First-principles data

## BaCuSi (Pnma), (101) surface
r2SCAN results
work function: 2.0 eV